Calculated properties

r2SCAN meta-GGA gives IrAuS2 [#166] (T = 600 K) an a-axis κ_ph within one 100 nm crystallite of 9.3 W/mK, a lattice thermal conductivity κ_L of an individual 100 nm crystallite along the b axis of 9.3 W/mK and a lattice thermal conductivity along the c axis within a single 100 nm grain of 8.4 W/mK.
r2SCAN meta-GGA gives Al2Ga2GeO8 [#12] (T = 600 K) an a-axis κ_ph within one 100 nm crystallite of 3.1 W/mK, a lattice thermal conductivity κ_L of an individual 100 nm crystallite along the b axis of 9.2 W/mK and a lattice thermal conductivity along the c axis within a single 100 nm grain of 4.2 W/mK.